DFT results

At the LAK on r2SCAN geometries level, a Zn atom (bonded to 4 O; to 5 O without the defect; 3.90 Å from the defect) at interstitial H (charge -1; as H on metal; nearest metals Zn at 1.7 Å, Zn at 1.7 Å, Zn at 2.6 Å, In at 2.6 Å and In at 3.3 Å) in amorphous In-Zn-O with In:Zn = 1:5 (remark: such values missed their lab check; a learned potential made the glass; usually not the lowest form at this charge) shows a ⁶⁷Zn quadrupolar coupling constant C_Q of -14.7 MHz.

According to r2SCAN meta-GGA, a Zn atom (bonded to 4 O at 1.89 to 2.05 Å) (the lower in coupling of 2 such) in amorphous Ga-Zn oxide (Ga:Zn = 1:1) (defect-free, quenched sample 3) (remark: such values missed their lab check; a learned potential made the glass) has a ⁶⁷Zn quadrupolar coupling constant C_Q of -23.2 MHz and a η_Q of 0.82.

At the HSE06 on r2SCAN geometries level, a Zn atom (bonded to 4 O; 3.56 Å from the defect) at interstitial H (charge +1; as a hydroxyl; nearest metals Zn at 2.2 Å, Ga at 2.5 Å, Zn at 2.5 Å, Zn at 2.9 Å and Ga at 3.0 Å) in amorphous Ga-Zn-O with Ga:Zn = 1:2 (remark: such values missed their lab check; a learned potential made the glass; the sign means little, as η is near 1) shows a ⁶⁷Zn quadrupolar coupling constant C_Q of -20.2 MHz.

At the HSE06 on r2SCAN geometries level, a Zn atom (bonded to 4 O; 2.83 Å from the defect) at interstitial H (charge -1; as a hydroxyl; nearest metals In at 2.4 Å, In at 2.5 Å, Zn at 2.6 Å, Zn at 2.8 Å and In at 3.0 Å) in amorphous In-Zn-O with In:Zn = 1:3 (remark: such values missed their lab check; a learned potential made the glass; it may ionize in a larger cell; metals trap two of the electrons, and in HSE06 such forms are almost never as stable as charge +1) shows a ⁶⁷Zn quadrupolar coupling constant C_Q of 28.9 MHz.

According to LAK on r2SCAN geometries, a Zn atom (with a share of the trapped electrons; neighbours O at 1.94, 1.97 and 2.35 Å; nearest metal Ga at 2.39 Å; 3.24 Å from the defect) at an O vacancy holding one H (charge -1; as H on metal; the missing O was bonded to 1 In and 3 Zn; nearest metals Zn at 2.0 Å, Zn at 2.2 Å, In at 2.2 Å, Zn at 2.4 Å and Zn at 3.2 Å) in amorphous mixed oxide of indium, gallium and zinc in the atomic proportions 2:1:3 (remark: such values missed their lab check; a learned potential made the glass; it may ionize in a larger cell; metals trap two of the electrons, and in HSE06 such forms are almost never as stable as charge +1) has a ⁶⁷Zn quadrupolar coupling constant C_Q of 28.6 MHz and a η_Q of 0.63.

According to HSE06 on r2SCAN geometries, a Zn atom (bonded to 4 O; 3.90 Å from the defect) at interstitial H (charge +1; as a hydroxyl; nearest metals Zn at 2.4 Å, Zn at 2.5 Å, Zn at 2.6 Å, In at 2.7 Å and Zn at 3.0 Å) in amorphous In-Zn-O with In:Zn = 1:2 (remark: such values missed their lab check; a learned potential made the glass) has a ⁶⁷Zn quadrupolar coupling constant C_Q of 16.5 MHz.

At the r2SCAN meta-GGA level, a Zn atom (bonded to 4 O; 3.55 Å from the defect) at an O vacancy (charge 0; the missing O was bonded to 4 Zn; nearest metals Zn at 1.5 Å, Zn at 1.8 Å, Zn at 1.9 Å, Zn at 2.5 Å and Zn at 3.3 Å) in amorphous Ga-Zn-O with Ga:Zn = 1:5 (remark: such values missed their lab check; a learned potential made the glass) shows a ⁶⁷Zn quadrupolar coupling constant C_Q of 16.6 MHz and a η_Q of 0.68.

At the r2SCAN meta-GGA level, a Zn atom (bonded to 4 O; 3.80 Å from the defect) at interstitial H (charge -1; as a hydroxyl; nearest metals Zn at 2.2 Å, Zn at 2.4 Å, Ga at 2.4 Å, Zn at 2.7 Å and Zn at 2.8 Å) in amorphous In-Ga-Zn oxide (In:Ga:Zn = 1:3:6) (remark: such values missed their lab check; a learned potential made the glass; metals trap two of the electrons, and in HSE06 such forms are almost never as stable as charge +1; includes a lasting rearrangement of the glass) shows a ⁶⁷Zn quadrupolar coupling constant C_Q of 27.2 MHz and a η_Q of 0.49.